ordered W0.5Mo0.5Ge2 (P4/mmm), (110) surface, 7.0 Å film by PET-OMAD-S (machine-learned potential) -> surface energy 1.68 J/m²